First-principles data

## Ni4ZnO8 [R-3m], neutral Zn antisite on the Ni site (site 2 of 2), supercell size: 26 atoms
PBEsol+DMFT results
remark: not the ground state
highest long-lived on-site d-electron moment in the paramagnetic (PM) phase: 1.792 Bohr magnetons
maximum instantaneous local moment of a d shell: 1.852 Bohr magnetons

## Co3Ag2Al [C2/m], (100) surface, 4.1-Å-thick slab
PBEsol+DMFT results
highest long-lived on-site d-electron moment in the paramagnetic (PM) phase: 1.462 Bohr magnetons
maximum instantaneous local moment of a d shell: 1.773 Bohr magnetons
quasi-particle mass in units of the bare band mass: 6.306

## TiV3O8 [Pm]
PBEsol+DMFT results
highest long-lived on-site d-electron moment in the paramagnetic (PM) phase: 0.959 Bohr magnetons
maximum instantaneous local moment of a d shell: 1.588 Bohr magnetons

## W2V2S7Se [P1], Cr substituting for V (site 1 of 2), 1 in 4
PBEsol+DMFT results
highest long-lived on-site d-electron moment in the paramagnetic (PM) phase: 1.194 Bohr magnetons
maximum instantaneous local moment of a d shell: 2.241 Bohr magnetons